DFT results

r2SCAN ΔSCF on r2SCAN+rVV10 geometries gives a surface Hf atom (bonded to 5 O, and to F of the adsorbate; 0.9 Å below the adsorbate-free surface's top heavy atom; Hf-O 1.92 to 2.41 Å, Hf-adsorbate F 2.08 Å) beside reacted hexafluorobutadiene (split into C4F4 (on Hf and O) and 2 × F (on Hf)) on HfO2(001) (monoclinic, clean surface) (adsorbed at an areal density of 0.95/nm²) (remark: its lab check passed, but had no case like this; the surface is metastable, as it has a lower form; its calibration, in a metal, may not carry over; other products may be lower; less sure for a transition metal in a compound) a Hf 4f7/2 core-level binding energy (CLBE, from the surface's pre-adsorption vacuum level, aligned to one measured peak) of 22.43 eV.